DFT results

formula, space group, system, theory, remark, result
B2 MgY, "Pm-3m, #221", (1 1 0)-oriented surface, r²SCAN, -, specific surface energy 1.1 J/m^2
PbAuTh, "F-43m, #216", (1 0 0)-oriented surface, r²SCAN, -, specific surface energy 0.9 J/m^2
NiGdBC, "P4/nmm, #129", -, r²SCAN, the magnetic order is undecided, total magnetic moment per atom 1.8 μ_B/atom
Na2UP2, P-3m1, -, r²SCAN, -, mass per unit volume 4.92 g cm⁻³; E_compound − E_competing phases 20 meV/atom; atomisation energy per atom 3.69 eV atom⁻¹; total density of states (TDOS) at E_F 0.48 per eV per atom